Compound	Symmetry	System	Method	Substitution energy [eV]
gallium aluminum oxide (Ga3AlO6)	R3	In_Al, 1 in 4	PET-MAD-S 1.6 (machine-learned potential)	4.3